Computed values

When O on N's site next to Ti on Al's site in wurtzite AlN [P63mc] (charge -1, spin 3/2, about C1 symmetry, nucleus: N with 4 Al at 1.85 to 1.91 Å, 3.51 Å from the atom with the most spin) is calculated with PBEsol on HSE06 geometries, the isotropic ¹⁴N hfcc is 13.6 MHz, the ¹⁴N anisotropic hyperfine constant b (A∥ = a + 2b) is 0.94 MHz, the C_Q(¹⁴N) is -0.17 MHz and the integrated spin magnetization in the atom's Voronoi volume is 0.079 electrons.